Computed values

compound	space group	theory	result
B4N3F3	P-62m	the Bethe-Salpeter equation (on r2SCAN's bands)	BSE-calculated electron–hole binding energy of the lowest-lying spin-singlet exciton 1.191 eV; energy of the first bright exciton relative to the lowest singlet exciton 0.000 meV; total oscillator strength f_tot of the first bright exciton 10.38 per nm³; polarization-maximized oscillator strength of the lowest bright excitonic transition 15.6 per nm³; singlet–triplet exchange splitting of the lowest exciton 121.9 meV
CuGaCl4	P-42c	the Bethe-Salpeter equation (on r2SCAN's bands)	BSE-calculated electron–hole binding energy of the lowest-lying spin-singlet exciton 0.755 eV; energy of the first bright exciton relative to the lowest singlet exciton 0.000 meV; total oscillator strength f_tot of the first bright exciton 0.31 per nm³; singlet–triplet exchange splitting of the lowest exciton 101.5 meV
triclinic HgHCO3	P-1	the Bethe-Salpeter equation (on r2SCAN's bands)	BSE-calculated electron–hole binding energy of the lowest-lying spin-singlet exciton 0.982 eV; energy of the first bright exciton relative to the lowest singlet exciton 52 meV; offset above S1 of the lowest singlet exciton that is not optically dark 52 meV; total oscillator strength f_tot of the first bright exciton 5.80 per nm³; polarization-maximized oscillator strength of the lowest bright excitonic transition 17.4 per nm³; singlet–triplet exchange splitting of the lowest exciton 708.6 meV
monoclinic K2CN2	C2/m	the Bethe-Salpeter equation (on r2SCAN's bands)	BSE-calculated electron–hole binding energy of the lowest-lying spin-singlet exciton 1.186 eV; energy of the first bright exciton relative to the lowest singlet exciton 779 meV; singlet–triplet exchange splitting of the lowest exciton 767.7 meV